Calculated properties

[DFT (r2SCAN)] Ca2Cu3, (10-10) film, about 11 Å thick, with Eu for the outermost Ca (remark: doubtful): average DOS within approximately ±0.2 eV of the Fermi level = 0.535 states/eV per atom
[hybrid DFT (HSE06)] (100) Sr2Ag2In surface (C2/c, No. 15), 10.3 Å film: average DOS within approximately ±0.2 eV of the Fermi level = 0.491 states/eV per atom